Compound & Space group & Case & Theory & Remark & Ordinary R$_{H}$ (B ∥ a, B → 0, 295 K) [×10⁻¹⁰ m³/C] & low-field ordinary Hall coefficient R$_{H}$ at 295 K for B ∥ c [×10⁻¹⁰ m³/C] & Direction-averaged initial slope dρ_H/dB of the ordinary Hall resistivity at 295 K (negative if electron-like) [×10⁻¹⁰ m³/C] \\
\hline
Zr$_{5}$CSb$_{3}$ & P6$_{3}$/mcm & after r2SCAN structural relaxation & HSE06 + Boltzmann transport with a constant mean free path & the same calculation in r2SCAN missed its lab check & -5.28 & -18.6 & -9.74 \\